Computed values

Q: What does r2SCAN+U give for YbU(BO3)2 (R-3)?
A: The plasma frequency is 0.44 eV, the Fermi velocity vF (rms) is 0.28 ×10⁵ m/s, the ρλ is 77.9 ×10⁻¹⁶ Ω m², the ωp,min is 0.41 eV, the maximum Drude plasma frequency is 0.50 eV and the ρλ along the most favorable axis is 66.0 ×10⁻¹⁶ Ω m².

Task: estimate the DFT-r2SCAN result for intermetallic SrMgSn2 (Pnma).
Answer: plasma frequency 1.69 eV, Fermi velocity vF (rms) 4.10 ×10⁵ m/s, ρλ 78.0 ×10⁻¹⁶ Ω m², ωp,min 0.96 eV, maximum Drude plasma frequency 2.41 eV and ρλ along the most favorable axis 43.5 ×10⁻¹⁶ Ω m²

Task: estimate the DFT-r2SCAN result for LaRh3P2 (C2/m).
Answer: plasma frequency 2.10 eV, Fermi velocity vF (rms) 2.91 ×10⁵ m/s, ρλ 36.3 ×10⁻¹⁶ Ω m², ωp,min 1.37 eV, maximum Drude plasma frequency 2.39 eV and ρλ along the most favorable axis 27.5 ×10⁻¹⁶ Ω m²

Q: What does DFT-r2SCAN give for intermetallic Y6Cu2Al (Immm)?
A: The plasma frequency is 1.87 eV, the Fermi velocity vF (rms) is 2.15 ×10⁵ m/s, the ρλ is 31.8 ×10⁻¹⁶ Ω m², the ωp,min is 1.75 eV, the maximum Drude plasma frequency is 2.03 eV and the ρλ along the most favorable axis is 27.9 ×10⁻¹⁶ Ω m².

Task: estimate the DFT-r2SCAN result for Zr2Rh6B (Fm-3m).
Answer: plasma frequency 4.76 eV, Fermi velocity vF (rms) 4.27 ×10⁵ m/s and ρλ 10.2 ×10⁻¹⁶ Ω m²

Task: estimate the DFT-r2SCAN result for the molybdenum iron boride Mo2Fe3B2 (Cmmm).
Answer: plasma frequency 4.31 eV, Fermi velocity vF (rms) 4.29 ×10⁵ m/s, ρλ 12.6 ×10⁻¹⁶ Ω m², ωp,min 3.51 eV, maximum Drude plasma frequency 4.86 eV and ρλ along the most favorable axis 10.5 ×10⁻¹⁶ Ω m²

Q: What does DFT-r2SCAN give for intermetallic SrAgGa (C2/m)?
A: The plasma frequency is 3.45 eV, the Fermi velocity vF (rms) is 5.41 ×10⁵ m/s, the ρλ is 26.5 ×10⁻¹⁶ Ω m², the ωp,min is 2.41 eV, the maximum Drude plasma frequency is 3.97 eV and the ρλ along the most favorable axis is 19.9 ×10⁻¹⁶ Ω m².

Q: What does DFT-r2SCAN give for TiMnCo2Rh2Al2 (P-4m2)?
A: The plasma frequency is 2.26 eV, the Fermi velocity vF (rms) is 3.87 ×10⁵ m/s, the ρλ is 39.9 ×10⁻¹⁶ Ω m², the ωp,min is 1.55 eV, the maximum Drude plasma frequency is 2.55 eV and the ρλ along the most favorable axis is 32.2 ×10⁻¹⁶ Ω m².